Computed values

With r2SCAN (on a learned potential's structure, coarse mesh), we obtain for model 2 of the Σ5(310) boundary in copper a grain boundary energy (GBE) of 1.30 J/m^2.
Calculations on the Mo Σ9(114) grain boundary with r2SCAN yield a grain boundary energy (GBE) of 2.11 J/m^2, an excess volume ΔV/A of 0.292 Å and a specific resistance of 0.8664 fΩ m².
With PET-MAD (a learned potential), we obtain for a Σ11 (113) coincidence site lattice (CSL) boundary in Rh a grain boundary energy (GBE) of 0.428 J/m^2 and an excess volume ΔV/A of 0.133 Å.